Simulation summary

Compound & Space group & Theory & Result \\
\hline
MnTi3S6 & R-3 & r2SCAN+rVV10 & max. atomic moment 4.00 Bohr magnetons; magnetization 0.21 T; modulus of the electron spin polarization P(E$_F$) 58 %; lowest energy among non-FM spin configurations, referenced to FM 5 meV per magnetic atom \\
CsHg2Br5 & P21/m & DFT-PBE & ΔE$_f$ -0.84 eV atom⁻¹ \\